Simulation summary

Task: estimate the r²SCAN ΔSCF on r²SCAN+rVV10 geometries result for an O atom (bonded to H and C, and to Hf of the surface; accepting an H bond from N, donating an H bond to O) of intact adsorbed MeOH on aminated monoclinic HfO2(001) slab with 3.8 NH2 and 3.8 OH per nm², both in bridge sites (surface concentration Γ = 0.95 nm⁻²) (remark: not checked against measurements; the surface is metastable, as it has a lower form).
Answer: O 1s core-level shift (CLS) with respect to O bonded to H and C in gas-phase MeOH -0.95 eV, initial-state part of the O 1s shift (relative to O bonded to H and C in gaseous MeOH) 1.14 eV and final-state (screening) part of the O 1s shift (relative to O bonded to H and C in gaseous MeOH) -2.09 eV

Task: estimate the PBEsol ΔSCF on HSE06 geometries result for an O atom (bonded to 1 Si at 1.73 Å, 1 Zr at 2.14 Å and 1 Hf at 2.14 Å; 5.4 Å from the defect's centre; 0.3 Å into the amorphous SiO2 from the interface) at interstitial H (charge -1; 0.4 Å into the amorphous SiO2 from the interface) in a stack of orthorhombic Hf0.5Zr0.5O2(100) film on an amorphous SiO2 substrate (remark: atoms' shifts narrowly missed their lab check; one small model of the interface; the alloy is an ordered stand-in; includes this model's interface dipole).
Answer: O 1s core-level binding energy shift, referenced to the mean line inside orthorhombic Hf0.5Zr0.5O2 without the defect -0.23 eV, initial-state term of the O 1s binding-energy shift relative to the average line in the orthorhombic Hf0.5Zr0.5O2 without the defect -0.69 eV and final-state binding-energy shift ΔE_final of O 1s w.r.t. the interior average of defect-free o-phase Hf0.5Zr0.5O2 0.46 eV

Task: estimate the HSE06 ΔSCF on HSE06+D3(BJ) geometries result for an O atom (bonded to 3 Hf at 1.97 to 2.07 Å; 2.5 Å from the defect's centre; 6.5 Å into the amorphous HfO2 from the other interface) at an O vacancy (charge 0; 5.1 Å into the amorphous HfO2 from the interface) in a stack of single-layer MoS2 with an amorphous HfO2 overlayer (remark: atoms' shifts narrowly missed their lab check; one small model of the interface).
Answer: O 1s BE shift vs. the same atom without the defect 0.04 eV

Q: What does LAK ΔSCF on r²SCAN geometries give for an O atom (of a hydroxyl; neighbours Ga at 2.00 Å (which has 6 O), In at 2.14 Å (6 O); H at 0.979 Å; 0.98 Å from the defect) at interstitial H (charge +1; as a hydroxyl; nearest metals Ga at 2.5 Å, In at 2.5 Å, Ga at 2.7 Å, In at 2.7 Å and Ga at 3.0 Å) in amorphous In-Ga-O with In:Ga = 3:1 (remark: a learned potential made the glass; includes a lasting rearrangement of the glass; without the cell's charged background, about 0.2 eV higher per unit of positive charge)?
A: The core-electron binding energy shift ΔCEBE of O 1s from the O mean in the defect-free film is 1.51 eV.

Task: estimate the r²SCAN ΔSCF on HSE06 geometries result for an O atom (bonded to 2 Si at 1.62 to 1.65 Å with an angle of 135°; 3.3 Å from the defect's centre; 1.1 Å into the amorphous SiO2 from the interface) at a Si vacancy (charge 0; 2.0 Å into the Si0.75Ge0.25 from the interface) in a stack of SiO2/Si0.75Ge0.25(001) stack with the Si0.75Ge0.25 coherently strained to silicon (remark: atoms' shifts narrowly missed their lab check; one small model of the interface; the alloy is an ordered stand-in; atoms move off their sites).
Answer: O 1s BE shift vs. the same atom without the defect 0.40 eV

Task: estimate the r²SCAN ΔSCF result for an O atom (neighbours Zn at 1.92 Å (which has 4 O), Zn at 1.93 Å (4 O), In at 2.08 Å (5 O); 2.77 Å from the defect) at an O vacancy holding one H (charge -1; as H on metal; the missing O was bonded to 3 In and 1 Zn; nearest metals In at 2.0 Å, In at 2.1 Å, Zn at 2.4 Å, Zn at 3.2 Å and Zn at 3.2 Å) in amorphous mixed oxide of indium, gallium and zinc in the atomic proportions 2:1:3 (remark: not checked against measurements; a learned potential made the glass; it may ionize in a larger cell; metals trap two of the electrons, and in HSE06 such forms are almost never as stable as charge +1; includes a lasting rearrangement of the glass; without the cell's charged background, about 0.2 eV higher per unit of positive charge).
Answer: core-electron binding energy shift ΔCEBE of O 1s from the O mean in the defect-free film -1.12 eV

Q: What does HSE06 ΔSCF on r²SCAN geometries give for a random atom in amorphous mixed oxide of indium, gallium and zinc in the atomic proportions 3:1:1 (without defects) (remark: not checked against measurements; a learned potential made the glass)?
A: The average O 1s chemical shift from the mean oxygen binding energy in the defect-free film (64 sites) is -0.01 eV, the ΔBE(O 1s) relative to the O mean in the defect-free film (min of 64 sites) is -0.76 eV, the O 1s BE shift vs. the defect-free film's O mean (highest of 64 sites) is 0.98 eV, the intersite spread in the chemical shift of the O 1s photoelectron binding energy (1σ, 64 sites) is 0.40 eV, the mean core-level binding-energy shift ΔEB of O 1s (15 sites bonded to 2 In and 1 Ga, zero at the O average of the defect-free film) is 0.00 eV and the mean O 1s core-level binding-energy shift over the 7 sites bonded to 2 In, 1 Ga and 1 Zn (relative to the O mean in the defect-free film) is 0.20 eV.

Q: What does r²SCAN ΔSCF give for an O atom (of a hydroxyl; neighbours Ga at 1.96 Å (which has 4 O), Zn at 2.07 Å (4 O), Ga at 2.09 Å (4 O); H at 0.980 Å; 0.98 Å from the defect) at interstitial H (charge -1; as a hydroxyl; nearest metals Ga at 2.3 Å, Ga at 2.6 Å, Zn at 2.6 Å, Ga at 2.7 Å and In at 2.9 Å) in amorphous mixed oxide of indium, gallium and zinc in the atomic proportions 3:2:1 (remark: a learned potential made the glass; it may ionize in a larger cell; metals trap two of the electrons, and in HSE06 such forms are almost never as stable as charge +1; without the cell's charged background, about 0.2 eV higher per unit of positive charge)?
A: The core-electron binding energy shift ΔCEBE of O 1s from the O mean in the defect-free film is 2.40 eV.